Simulation summary

* Ra₂MnTaO₆ (space group I4/mmm): r2SCAN+U formation energy relative to the convex hull 29 meV atom⁻¹, mass density 9.20 g/cc, ΔHf (incl. SOC) -2.967 eV atom⁻¹